Computed values

At the DFT (r2SCAN) level, WBeB (P63/mmc) shows a crystal density of 12.22 g/cc, a cohesive energy of 6.27 eV atom⁻¹ and a density of states at the Fermi level of 0.26 per eV per atom. According to r2SCAN+rVV10, Ag2MgHfS4 (P2/m, no. 10) has a crystal density of 5.95 g/cc and a cohesive energy of 4.48 eV atom⁻¹.